Calculated properties

Crystal	Space group	Case	Method	Remark	Valence band maximum below the vacuum level [eV]
LiLa3SnTe3	P21/m	(001) face	r2SCAN+rVV10	-	3.94
Zn2(NH2)F3	Pmn21	(100) surface	r2SCAN	-	6.60
AgTaTeO6	P312	(0001) face	r2SCAN	-	6.02
KIrSeS	P-3m1	(10-10) face	r2SCAN	-	3.63
SrNdScGeO6	Pc	(010) face	r2SCAN	4f levels left out	6.35
Be2GaSi2N5	C2221	(011) face	r2SCAN	-	6.08
NdTaO4	P21/c	(100) surface	r2SCAN	4f levels left out	5.92
Zn3V2O8	P4332	(110) face	r2SCAN	-	7.29